## clean W(110) surface, reaction Mo(cht)(CO)3 → Mo(cht)(CO)2* + CO* (Mo(cht)(CO)3 = tricarbonyl(cycloheptatriene)molybdenum) at a full inhibitor layer of butanal (bound by butanal → C4H7O* + ½ H2; 4.0 per nm²), less one molecule per cell,, 1.48 nm² cell, gas at 10 Pa
transition-state theory on r2SCAN+rVV10 results
remark: not checked against measurements; a higher saddle may lie on the way; a spectator ligand has slipped on or left its metal; from a constrained structure, not a true saddle; the inhibitors move aside, over an unknown barrier; with estimated vibrations
base-10 logarithm of the reverse rate coefficient in s⁻¹ at 250 °C: 6.4